{"compound": "bare, unpassivated (110) GaAs", "system": "N atom (bonded to 2 C and Ti, and to Ga of the surface; one of 2 alike) of intact adsorbed Ti(NMe2)4, areal coverage of 0.74 per square nanometer", "method": "r2SCAN+rVV10", "bond distance R(N–C) [angstrom]": 1.47, "bond distance R(N–Ti) [angstrom]": 2.14, "r(N_ads–Ga_surf) [angstrom]": 2.08, "vertical position with respect to the top non-H surface atom prior to adsorption [angstrom]": 1.7}
{"compound": "bare (100)-oriented silicon surface with asymmetric dimers in a primitive (2×2) pattern", "system": "N atom (in C4H12NSi; bonded to 2 C and Si, and to Si of the surface) of reacted SiH2(NEt2)2 (split into C4H12NSi (on Si) and C4H10N (on Si)), areal coverage of 0.42 per square nanometer", "method": "r2SCAN+rVV10", "remark": "other products may be lower", "bond distance R(N–C) [angstrom]": 1.51, "bond distance R(N–Si) [angstrom]": 1.88, "r(N_ads–Si_surf) [angstrom]": 1.96, "vertical position with respect to the top non-H surface atom prior to adsorption [angstrom]": 1.5}
{"compound": "4H-carborundum", "system": "(As_Si–Nᵢ) defect complex, 4H, q = +1, C1 defect symmetry", "method": "PBEsol at r2SCAN's lattice", "d(N–C) at the defect [angstrom]": 1.350}
{"compound": "α-cristobalite SiO₂(101) with 4.9 Q³ silanols/nm²", "system": "N atom (in C3H11AlNO3; bonded to 3 C and Al) of the adsorbed product of the step O-AlH2(NMe3)* + O3 → O-AlH(NMe3)(OOOH)* (earlier: AlH3(NMe3) binds at O-H and loses H as H2), areal coverage of 0.61 per square nanometer", "method": "r2SCAN+rVV10", "remark": "the product may have lower forms", "bond distance R(N–C) [angstrom]": 1.48, "bond distance R(N–Al) [angstrom]": 2.00, "vertical position with respect to the top non-H surface atom prior to adsorption [angstrom]": 2.2}
{"compound": "Si₃N₄ (amorphous, 4.3 NH₂ + 4.3 NH per nm²)", "system": "N atom (in a molecule with no bond to the surface; bonded to 2 C and Si; one of 2 alike) of intact adsorbed SiMe2(NMe2)2, areal coverage of 0.86 per square nanometer", "method": "r2SCAN+rVV10", "remark": "one small patch, and a learned potential made the glass; the surface is metastable, as it has a lower form", "bond distance R(N–C) [angstrom]": 1.45, "bond distance R(N–Si) [angstrom]": 1.72, "vertical position with respect to the top non-H surface atom prior to adsorption [angstrom]": 2.0}